First-principles data

compound & symmetry & method & result \\
\hline
orthorhombic Y$_{3}$Ag$_{4}$Si$_{4}$ & Immm, No. 71 & r2SCAN & electrons per atom (filled shells, Y 4d) 2.2; band centre from the Fermi level (filled shells, Y 4d) -2.59 eV; electrons per atom (filled shells, Ag 4d) 9.7; band centre from the Fermi level (filled shells, Ag 4d) -5.62 eV; electrons per atom (filled shells, Si 3p) 3.3; band centre from the Fermi level (filled shells, Si 3p) -2.93 eV \\
monoclinic Ca$_{2}$YNbO$_{6}$ & C2/m, No. 12 & r²SCAN shifted to the HSE06 gap & refractive index at 589 nm (along b) 2.04; refractive index at 589 nm (at 26° from a) 2.05; refractive index at 589 nm (at 60° from c) 2.07 \\